Simulation summary

With LDA, we obtain for SrAl2P2 (P63/mmc) a formation energy of -0.8 eV/atom. With r2SCAN, we obtain for indium aluminum nitride (In3AlN4) (R3m) a formation energy of -0.4 eV/atom. With SevenNet-l3i5 (machine-learned potential), we obtain for Mg2RhAl3 (R-3m) a shear modulus (Hill average) of 36.44 GPa, a Young's modulus (Hill average) of 96.58 GPa, an elastic constant C11 of 126.1 GPa, an elastic constant C12 of 62.21 GPa, an elastic constant C13 of 72.25 GPa and an elastic constant C33 of 176.8 GPa. With MS2, we obtain for Ti2NbCu6 (P6/mmm) a volume of 13 Å³/atom.